rhodium vanadate in P43, No. 78; r²SCAN; volume: 10.3 Å³ per atom
Ti2AgLaO6 (01-15) in R3, No. 146; r²SCAN; surface energy: 1.06 J/m²
ThAl4C4 in I4/m, temperature: 900, bands: hse06, carriers: electrons, doping: 19; strained cells' stresses (r2SCAN); longitudinal modulus, as AMSET was given it: 323 GPa
Ti3C2O2 (0001) in R-3m, No. 166; r²SCAN; surface energy: 0.06 J/m²
Mg5FeC6O18 in P-3, No. 147; r²SCAN; net magnetic moment: 0.00 μB per atom
FePrO4 in P21/c, No. 14; r²SCAN; formation energy: -2.26 eV per atom
VNb3O5 in P-1, No. 2; r2SCAN+U; net magnetic moment: 0.00 μB per atom
LiSi2P3 in Cmc21, No. 36; HSE; volume: 19.0 Å³ per atom
Pb6Tl6CdCs6 (13-41) in R-3, No. 148; r²SCAN (remark: perhaps lowered by a distortion); surface energy: 0.22 J/m²
Hf2CO in R-3m, No. 166; r²SCAN; density: 13.09 g/cm³; energy above competing phases: 118 meV/atom; cohesive energy: 7.68 eV/atom; states at Fermi level: 0.22 per eV per atom
AlHg2AgTe4 in I-42m, No. 121, temperature: 300; r2SCAN+rVV10; lattice thermal conductivity in its best direction at 300 K by the Boltzmann equation in r2SCAN: 0.64 W/(m K); mean lattice thermal conductivity with one isotope of each element at 300 K by the Boltzmann equation in r2SCAN: 0.58 W/(m K); share of the heat-carrying phonons' scattering that is by four-phonon collisions at 300 K by the Boltzmann equation in r2SCAN: 38.0 %; free path beyond which half of the heat is carried at 300 K by the Boltzmann equation in r2SCAN: 19.2 nm; lattice thermal conductivity along a at 300 K by the Boltzmann equation in r2SCAN: 0.64 W/(m K); lattice thermal conductivity along b at 300 K by the Boltzmann equation in r2SCAN: 0.64 W/(m K)
Al2TcMo2Nb3 in C2, No. 5; r2SCAN, from the optical spectrum; plasma energy of the free electrons: 2.59 eV